Mg2BN2Cl (P63/mmc), temperature: 300 by Boltzmann equation in the hybrid HSE06 → average lattice thermal conductivity at 300 K from the Boltzmann transport equation (HSE06) 9.41 W/m-K, lattice thermal conductivity along the least conductive direction at 300 K (BTE, HSE06) 5.29 W/m-K, anisotropy factor κ$_{lat}$(max)/κ$_{lat}$(min) at T = 300 K from the BTE with the HSE06 hybrid functional 2.17, mean relative phonon linewidth at 300 K (BTE, HSE06) 1.40 %, HSE06 BTE fraction of phonon thermal conductivity arising from intermode tunneling at 300 K 2.80 %
ZrWRe$_2$N$_6$ (Cmcm), temperature: 300 by Boltzmann equation in the hybrid HSE06 (remark: k-mesh untested) → average lattice thermal conductivity at 300 K from the Boltzmann transport equation (HSE06) 35.00 W/m-K, lattice thermal conductivity along the least conductive direction at 300 K (BTE, HSE06) 11.40 W/m-K, anisotropy factor κ$_{lat}$(max)/κ$_{lat}$(min) at T = 300 K from the BTE with the HSE06 hybrid functional 4.26